Computed values

With r2SCAN, we obtain for MgSiO3 (Pbcn) (at 300 K) a κ-weighted median phonon group velocity for transport along the least conductive direction of 2.7 km s⁻¹ and a median lifetime of heat-carrying phonons along the direction of lowest thermal conductivity of 4.3 ps.